Computed values

[RPBE] Zr4Ga3Ge (111) surface (Pmm2), slab: large: E_ad of H using RPBE = -0.629 eV
[r2SCAN+U] Zn2V4O9 (C2/c): ρ_calc = 5.13 g/cm^3, ΔE vs. competing phases = 42 meV/atom
[r²SCAN] Sr2Pd3As3 (Immm): B_0 = 84 GPa
[the study of a defect (r2SCAN, against HSE06's band edges, with one trapped carrier's self-interaction removed)] pyrite-type MgF2, Li at the Mg position (Li_{Mg}): defect formation energy for a midgap Fermi level, minimized over the allowed atomic chemical potentials = -0.98 eV
[r2SCAN+U+rVV10] CoAs2O6 (10-11) surface (P-31m): surface formation energy = 1.26 J/m²
[r2SCAN+rVV10] Ga2GeTe (I-42d): average volume per atom = 26.1 Å³/atom
[r²SCAN] SrPdCd4 (Cmcm), neutral Cd vacancy: total magnetic moment change ΔM upon vacancy formation = 0.00 Bohr magnetons
[r2SCAN+rVV10] La3Bi2Se (P-3m1): B_0 = 59 GPa
[r2SCAN+rVV10] In17TcSe27 (P1): shear modulus = 15 GPa, E-modulus = 38 GPa
[r2SCAN+rVV10] ScAg2In (Fm-3m): total magnetic moment per atom = 0.00 μB per atom
[r2SCAN+rVV10] K4MgF6 (12-32) surface (R-3c): surface formation energy = 0.53 J/m²
[r2SCAN+rVV10] Ta (Pm-3n): total magnetic moment per atom = 0.00 μB per atom